First-principles data

| Compound | Case | Theory | Remark | ⁶⁷Zn quadrupole coupling constant (C_Q) [MHz] |
|---|---|---|---|---|
| amorphous InGaZnO4 generated with a cooling rate of 270 K/ps | Zn atom (bonded to 4 O at 1.93 to 2.07 Å), defect-free, quenched sample 1 | HSE06 on r2SCAN geometries | such values missed their lab check; a learned potential made the glass | 21.2 |